Calculated properties

According to PET-OMat-S (machine-learned potential), hexagonal RuGe in P6_3/mmc, no. 194 (starting prototype: wurtzite) has an energy relative to the P213 structure of 511.1 meV/atom.
According to MACE-MPA-0 (machine-learned potential), HfSn in R-3m has an energy relative to the P213 structure of 77.00 meV/atom.
According to SCAN, hexagonal chromium monosilicide in P6_3/mmc, no. 194 (remark: doubtful: it includes the strain energy of another functional's geometry) has an energy relative to the P213 structure of 674.6 meV/atom.
At the PBE level, α-quartz silicon(IV) oxide in P3_221, no. 154 shows an energy relative to the P213 structure of 5.46 meV/atom.
At the PET-MAD-S 1.6 (machine-learned potential) level, rhombohedral AuBe in R-3m, no. 166 (remark: doubtful: it relaxed to a cell whose proportions differ from the given one's by over 8%) shows an energy relative to the P213 structure of 228.9 meV/atom.
At the PBEsol level, CsCl-type ruthenium monosilicide in Pm-3m, no. 221 (remark: doubtful: it includes the strain energy of another functional's geometry) shows an energy relative to the P213 structure of -9.26 meV/atom.
At the revPBE level, cubic cobalt monosilicide in F-43m, no. 216 (remark: doubtful: it includes the strain energy of another functional's geometry) shows an energy relative to the P213 structure of 958.8 meV/atom.